Simulation summary

At the DFT-r2SCAN level, MgTiCu4 in F-43m shows a minimum optical phonon frequency ω_min at the Γ point (imaginary modes negative) of 101.1 cm^-1.